First-principles data

At the DFT (PBE) level, BaSrZrPbO6 (F-43m) shows a conduction-band effective mass of 0.37 mₑ. At the DFT (PBE) level, a (010) slab of ordered W0.5Mo0.5Si2 (about 8 Å thick ({001} on the underlying tetragonal axes), with Al for the outermost Si) shows a work function of 3.3 eV. According to PBEsol0, a substitutional tin impurity at the arsenic site (site 3 of 3) in ordered AlP0.5As0.5 (#8) (8.33% Sn) (remark: doubtful) has a calculated maximum gap around the Fermi energy of 1.306 eV and a net spin magnetisation per cell of 1 Bohr magnetons. According to DFT (PBE), Pb4SSe2Te (Pmmm) has a volume per atom of 31 A^3/atom. According to PBE+D3(BJ), the (110) surface of zinc-blende InP (F-43m) (6.3 Å film) has a calculated Eg (direct) of 1.174 eV. In the lab, bulk InP (zincblende, F-43m) shows a band gap of 1.34 eV (300 K). At the DFT (PBEsol) level, a two-dimensional crystal of Pt2SeSTe2 (remark: doubtful: the cell and its end members may not have kept one structure) shows a mixing enthalpy ΔH_mix with respect to PtSeTe and PtSTe in the same 2D structure of -1.906 meV per atom. At the DFT (PBEsol) level, a (11-20) slab of intermetallic CoAg (about 8 Å thick, with Cu for the outermost Ag) shows a mean nearest-neighbour (NN) spacing of 2.367 Å, a z_max − z_min of the atomic positions of 6.427 Å and a minimum distance d_min from a substitution site to any atom in the rest of the slab of 2.490 Å. At the DFT (PBE) level, intermetallic IrRhNiAl3 (#99) shows a second-order elastic constant C33 of 221.3 GPa and a second-order elastic constant C44 of 117.5 GPa. According to SevenNet-l3i5+D3(BJ) (machine-learned potential), KRb2AsCl6 (#225) has a volume per atom of 32 A^3/atom. At the DFT (PBEsol) level, a neutral silicon-on-germanium antisite defect (next to 1 Ge and 3 Si) in ordered Sn0.3Ge0.3Si0.4 (#8) (30-atom cell) shows a mean outward NN displacement Δr around the defect of -0.043 Å and a greatest distance moved by any host atom of 0.046 Å. At the DFT-LDA level, Al2Ga4P3SbAs2 (#8) shows a volume per atom of 22 A^3/atom. According to r2SCAN meta-GGA, a (110) slab of intermetallic RhCoAl2 (#123) (8.3 Å film) (remark: doubtful) has a work function of 4.9 eV.